Calculated properties

Task: estimate the HSE06 result for a missing O atom in RbBaScSi$_3$O$_9$ in P2$_1$/c (Wyckoff 4e, x = 0.1, y = 0.71, z = 0.0) (remark: further charges may be stable).
Answer: charge-state transition level (2+/+) referenced to the VBM 3.27 eV, charge-state transition level (2+/+) under the CBM 3.23 eV, charge-state transition level (+/0) referenced to the VBM 3.36 eV and charge-state transition level (+/0) under the CBM 3.15 eV

Task: estimate the DD-RSH-CAM result for a Cu antisite on the Dy site in Dy$_3$CuGeSe$_7$ in P6$_3$ (remark: further charges may be stable; 4f levels left out).
Answer: charge-state transition level (-/2-) referenced to the VBM 1.57 eV and charge-state transition level (-/2-) under the CBM 0.71 eV

Q: What does r2SCAN with HSE06 band edges give for a missing Ta atom in NaTa$_3$O$_8$ in Ibam (Wyckoff 8j, x = 0.24, y = 0.26, z = 0) (remark: further charges may be stable)?
A: The charge-state transition level (-/5-) referenced to the VBM is 2.33 eV and the charge-state transition level (-/5-) under the CBM is 1.90 eV.

Q: What does HSE06 give for substitutional Cl on the O site in ordered Hf$_{0.5}$Ti$_{0.5}$O$_2$ in P$\bar{1}$ (atomic position 2i: 0.22, 0.08, 0.88)?
A: The charge-state transition level (+/0) referenced to the VBM is 3.84 eV and the charge-state transition level (+/0) under the CBM is 1.12 eV.

Task: estimate the r2SCAN with HSE06 band edges result for substitutional F on the Te site in PtSnTe in Pca2$_1$ (remark: further charges may be stable).
Answer: charge-state transition level (+/0) referenced to the VBM 0.16 eV and charge-state transition level (+/0) under the CBM 0.01 eV

Q: What does DD-RSH-CAM give for a Ni interstitial defect in rhombohedral BTO in R3m (remark: further charges may be stable)?
A: The charge-state transition level (+/0) referenced to the VBM is 3.62 eV and the charge-state transition level (+/0) under the CBM is 1.60 eV.

Q: What does HSE06 give for a Ca antisite on the Hf site in Ca$_2$HfO$_4$ in Pbam?
A: The charge-state transition level (-/2-) referenced to the VBM is 1.22 eV and the charge-state transition level (-/2-) under the CBM is 4.25 eV.

Q: What does r2SCAN with HSE06 band edges give for a missing Ti atom in TiSn$_3$O$_8$ in Immm (remark: further charges may be stable)?
A: The charge-state transition level (3-/4-) referenced to the VBM is 1.98 eV and the charge-state transition level (3-/4-) under the CBM is 1.79 eV.